Computed values

* spinel CdMn₂O₄: r2SCAN+U+rVV10 magnetic moment 0.00 Bohr magnetons per atom
* ZrNi3Be2 in P-62m: r²SCAN shear elastic modulus 51 GPa, elastic modulus 139 GPa
* Fe3B in Cmcm: r²SCAN magnetic moment 1.81 Bohr magnetons per atom
* CdVF4 in P2/c: r²SCAN magnetic moment 0.00 Bohr magnetons per atom
* Mg₂FeNi₅B₂ in P4/mbm, tetragonal: r²SCAN highest magnetic moment on any atom 3.05 Bohr magnetons, μ_0M 0.44 T, magnitude of the spin polarization at the Fermi level 23 %, lowest energy among non-FM spin configurations, referenced to FM 14 meV per magnetic atom
* Rb₂NaCrF₆ in Fm-3m, cubic, element: Cr: r2SCAN+U+V (U and V by linear response) maximum atomic moment m_max within r²SCAN+U+V 2.41 Bohr magnetons
* Cs₂NaTiBr₆ in Fm-3m, cubic: r2SCAN+rVV10 calculated E_g^dir 0.72 eV
* FeTi2O5 in Cmcm: GGA-PBE calculated E_g^dir 0.31 eV
* Cu3FePdO8 in R3m: r²SCAN highest magnetic moment on any atom 3.56 Bohr magnetons, μ_0M 0.08 T, lowest energy among non-FM spin configurations, referenced to FM -120 meV per magnetic atom
* Al₃CrO₆ in R-3, rhombohedral: r2SCAN+U magnetic moment 0.00 Bohr magnetons per atom
* Rb₂LiSn₄ in P422, tetragonal: GGA-PBE magnetic moment 0.00 Bohr magnetons per atom
* Zn₂NCl in Pna2₁, orthorhombic: rev-vdW-DF2 volume 17.1 Å³/atom
* Sc₇Sn₂B₁₀ in P-6m2, hexagonal: GGA-PBE crystallographic density D_x 4.56 g cm⁻³, ΔE vs. competing phases 24 meV per atom, atomization energy per atom 5.91 eV per atom, density of states at the Fermi level 0.46 per eV per atom
* HoTl3 in Pm-3m: GGA-PBE (remark: 4f moments left out) magnetic moment 0.00 Bohr magnetons per atom
* La₅Fe₂O₁₂ in C2, monoclinic: r2SCAN+U ΔH_f -2.95 eV per atom
* Cs2La3YCl14 in P21/m: HSE calculated E_g^dir 5.80 eV